Formula  Symmetry  System  Functional  Remark  Energy above its best site at the step [eV]
TiN  No. 225  adsorbed N* on the (100) facet, unreconstructed, with the step along [010], on the vicinal (501) surface with terraces 10.5 Å wide, one N per 8.4 Å of step, with N at the step, bonded to 1 N of the terrace, 1 Ti of the terrace and 1 Ti of the step's edge  DFT-PBEsol  not checked against measurements; on a coarse k-mesh; may be a saddle  1.74